compound & space group & case & method & average outward displacement of the defect's nearest neighbors [Å] & maximum host-atom displacement [Å] \\
\hline
Pt$_4$AuCu & P4/mmm, no. 123 & neutral Cu-site vacancy ($\mathrm{V_{Cu}}$), calculated in a cell of 24 atoms & r2SCAN & -0.033 & 0.052 \\
Fe$_4$PtPd$_3$ & Pmma, no. 51 & neutral Pd-site vacancy ($\mathrm{V_{Pd}}$) (site 2 of 3), calculated in a cell of 32 atoms & r2SCAN & -0.031 & 0.086 \\
In$_2$Sb$_2$SeTe$_5$ & Cm, no. 8 & neutral antisite Te on the In sublattice ($\mathrm{Te_{In}}$) (6-fold site), calculated in a cell of 30 atoms & r2SCAN+D3(BJ) & 0.060 & 0.146 \\
Sc2CoNiGa10 & P4/mmm & neutral Ga vacancy (next to 7 Ga, 2 Ni and 2 Sc), 28-atom cell & r2SCAN & -0.037 & 0.399 \\